Fe₂CuSb [I4̄2m] by PBE → net moment 1.20 μB/atom
HfCrSb₂ [P3̄m1] by PW91 (remark: not the ground state) → net moment 0.82 μB/atom
NiAg [R-3m] by r2SCAN → net moment 0.25 μB/atom
CeCu₂Ge₂ [I4/mmm] by SCAN → net moment 0.13 μB/atom